DFT results

Task: estimate the r²SCAN result for interstitial H near the interfaces of Hf₀.₅Zr₀.₅O₂ over SiO₂ on Si(001) (interface 1 (upper (001) face of Si, against SiO₂), 1.0 Å deep in Si, 2 bonded Si neighbours when charged +1, 1 when charged -1) (remark: one site in one model; shallow levels aren't counted; its depth differs with its charge).
Answer: stable charge with the Fermi level at the VBM of Si 1 e and stable charge with the Fermi level at the CBM of Si -1 e